We ran rev-vdW-DF2 on HCl on NiSi₂(111) with Si termination and an H precoverage of 7.8 per nm² (1.15 nm² cell) and found that its Cl-H bond length of the adsorbed species is 1.30 Å.

When Er on Ge's site in α-quartz GeO2 is calculated with r2SCAN meta-GGA (remark: this charge state isn't settled), the minimum Er–O interatomic distance in charge state -1 is 2.09 Å and the distance of the Er atom from the lattice site, charge -1 is 0.24 Å.

We ran r2SCAN+rVV10 on a surface Hf atom (bonded to 6 O, and to F of the adsorbate; 3.3 Å below the adsorbate-free surface's top heavy atom) beside intact adsorbed CH3F on amorphous HfO₂ with 6.7 OH groups/nm² (coverage 0.84 per nm²) (remark: one small patch, and a learned potential made the glass) and found that its minimum Hf–O bond length is 1.98 Å, its longest Hf–O bond is 2.24 Å and its hafnium–fluorine bond distance to the adsorbate is 2.42 Å.

We ran DD-r2SCAN on the Mg(C)–Cᵢ complex in cubic diamond (carbon) (in its lowest form at each charge) and found that its lowest eigenvalue of the elastic dipole tensor in charge state -1, with the Fermi level at the VBM (positive for lattice expansion) is 32.8 eV, its elastic dipole P_mid (intermediate eigenvalue, positive for outward expansion of the crystal), charge -1, EF = VBM is 46.0 eV and its highest principal component of the elastic dipole tensor, P_max (charge state -1, Fermi level at the valence band maximum, positive for expansion of the host) is 91.7 eV.

When Ni(Si) in titanium monosilicide (TiSi) [Pnma, No. 62] (rich limits set by the pure elements or spontaneous vacancies, ignoring other compounds) is calculated with PBEsol on r2SCAN geometries (remark: not checked against measurements), the Ni impurity formation energy in the Ti-rich limit, referenced to bulk Ni is -0.73 eV and the Ni impurity formation energy in the Si-rich limit, referenced to bulk Ni is 0.98 eV.

We ran r2SCAN+rVV10 on the band of the rock of CH3 bonded to Si (mixed with the antisymmetric Si-C stretch of CH3 bonded to Si; the 3rd highest in wavenumber of 4 such; 2 modes per cell) at the reacting site after the step SiMe3(NMe2) → SiMe3* + NMe2* on bare InP(110) (1.5 nm² cell) (remark: the product may have lower forms) and found that its relative weight of the specified vibration in the band is 51 %.

We ran HSE06 hybrid DFT on the Si(Al)–v(N) complex in wurtzite aluminum nitride (charge +1, spin 1/2, about Cs symmetry, nucleus: Al with 3 N at 1.87 to 1.89 Å, 3.2 Å from the atom with the most spin) (remark: the isotropic part lacks core polarization) and found that its aluminum-27 A-tensor principal value closest to zero is 54.4 MHz, its principal ²⁷Al hyperfine coupling of second-largest magnitude is 54.9 MHz and its aluminum-27 A-tensor principal value with the largest magnitude is 77.2 MHz.

We ran HSE06 hybrid DFT on the Nb(Zr)–Hᵢ complex in monoclinic zirconium dioxide [P2₁/c, No. 14] (charge -1, spin 1/2, about C1 symmetry, nucleus: O with 3 Zr at 2.15 to 2.20 Å, 1 H at 2.26 Å and 1 Nb at 2.26 Å, 2.26 Å from the atom with the most spin) and found that its ¹⁷O HFC principal value Aii (lowest in magnitude) is -1.90 MHz, its ¹⁷O HFC principal value Aii (second largest in magnitude) is 3.20 MHz, its principal component of A(¹⁷O) with the largest absolute value is 5.71 MHz and its core-polarisation term of the isotropic ¹⁷O HFCC is -0.01 MHz.